First-principles data

compound  space group  system  functional  remark  result
Hf1 Rh1 Sn1  P-62m  r2SCAN structure  HSE06 + Boltzmann transport with a constant relaxation time  the same calculation in r2SCAN missed its lab check on Hall coefficients for a constant mean free path; so anisotropic that a polycrystal's value can lie far from the mean; numerically unsure, as it hardly conducts in one direction  normal Hall coefficient at 295 K (low field along a, negative for n-type conduction) 5.23 ×10⁻¹⁰ m³/C; ordinary weak-field Hall coefficient at 295 K with the field along the c axis (negative for electron-like carriers) -15.1 ×10⁻¹⁰ m³/C; low-field ordinary Hall constant at 295 K, averaged over field directions (positive if hole-like) -1.54 ×10⁻¹⁰ m³/C
amorphous SiO2 surface bearing 4.1 Si-CH3 groups per square nanometer  -  etch step (*O)3Si(CH3) + HF(g) → (*O)3SiF + CH4(g) (HF replacing CH3), at the Si that starts bonded to O at 1.61, O at 1.64, O at 1.66 and C at 1.84 Å, whose 1.84 Å bond breaks, 1.45 nm² cell  r²SCAN+rVV10  may include the release of crowding strain; one patch of a glass that a learned potential made; one site of one small amorphous model  length of the new silicon–fluorine bond in the reaction product 1.58 Å
ordered Hf0.5Zr0.5O2  P2_1  Si-on-Hf substitution (Si_Hf), an ordered alloy  DD-RSH-CAM  a charge may not be stable  (0/-1) level relative to the valence band maximum 5.53 eV; (0/-1) level's depth below the conduction band minimum 1.21 eV; (-1/-2) level relative to the valence band maximum 5.64 eV; (-1/-2) level's depth below the conduction band minimum 1.10 eV
SiO2 film on (11-20)-oriented 4H-SiC  -  C atom (bonded to 4 Si at 1.83 to 1.91 Å; 1.9 Å from the defect's centre; 2.3 Å into the 4H-SiC from the interface) at a Si dangling bond (backed by three C) (charge -1; 0.6 Å into the 4H-SiC from the interface) in a stack  PBEsol ΔSCF on HSE06 geometries  atoms' shifts narrowly missed their lab check; one small model of the interface  C 1s CLS vs. the same atom with the defect absent -0.91 eV; initial-state term of ΔE_B(C 1s) relative to the same atom in the defect-free model -0.79 eV; final-state contribution to the C 1s core-level shift relative to the same atom without the defect -0.12 eV
bulk MgCl2  R-3m  etch reaction MgCl2(s) + PEt3(g) → MgCl2(PEt3)(g)  HSE06-D3(BJ)//r²SCAN+rVV10  only r2SCAN+rVV10 has a lab check's verdict  energy change of the overall reaction per etched atom 1.43 eV
gas-phase reaction MoH2Cp2 + Si(OH)2(OSiH3)2 → MoH(OSi(OH)(OSiH3)2)Cp2 + H2  -  second reactant: a molecular model of a geminal silanol; surface modeled: silica  PW6B95-D3(BJ)//ωB97X-D3(BJ)  not checked against measurements  heat of reaction ΔH at 298 K -20.1 kJ mol⁻¹
diamond cubic silicon  Fd-3m  interstitial Tc atom (Tc_i), charge -1, spin 1, about Td symmetry, nucleus: Si with 4 Si at 2.35 to 2.38 Å and 1 Tc at 2.72 Å, 2.72 Å from the atom with the most spin, mean of 6 alike  HSE06 hybrid DFT  sensitive to the k-mesh; the isotropic part lacks core polarization  weakest principal silicon-29 hyperfine coupling 11.5 MHz; ²⁹Si A-tensor principal component of second-largest magnitude 13.1 MHz; largest-magnitude principal value of the ²⁹Si hyperfine tensor 13.4 MHz
a free-standing (101) film of 6 cation layers cut from tetragonal (P42/nmc) Hf0.5Zr0.5O2  -  indexed on a 3.6 × 3.6 × 5.2 Å cell, Hf and Zr in alternate planes, bare, doped with 1 Ti for Hf per 45 Å² cell, dopants in the second cation layer  r²SCAN+rVV10  not checked against measurements; the k-mesh can miss a band edge  ionisation potential of the dopant-side surface 7.16 eV; ionization energy at the surface far from the dopants 7.11 eV; depth of the conduction band minimum below the vacuum level of the face near the dopants 3.78 eV; depth of the conduction band minimum below the vacuum level of the far face 3.72 eV; calculated bandgap (counting any surface states) 3.39 eV
gas-phase dissociative ionization e⁻ + MoCpH2 → MoCpH⁺ + H + 2 e⁻  -  -  B2GP-PLYP-D3(BJ)//ωB97X-D3(BJ)  not checked against measurements  E_th (thermochemical, 0 K) 8.99 eV
initially bare TiN(100), after adsorbing 11.2 H per nm²  -  reaction H(g) → H(surface), 0.71 nm² cell  r²SCAN+rVV10  not checked against measurements; a rebuilt layer, which a real surface needn't reach  mean energy of reaction for building up this coverage from zero -2.28 eV
Si28B6P4O75 model of BPSG with three B and two P for every 14 Si  -  one NH3 molecule, at one cell's lowest site, centred 2.17 Å from the nearest atom of the undisturbed glass, closest contact N to B 1.67 Å  rev-vdW-DF2 on r²SCAN+rVV10 geometries  not checked against measurements; the glass is a bond-switching model  dissolution energy (referenced to the free gas, negative if favorable) -1.03 eV
gas-phase dissociation TiCl4(SMe2) → TiCl4 + Me2S  -  -  ωB97M-V//ωB97X-D3(BJ)  not checked against measurements  BDE at 0 K 0.50 eV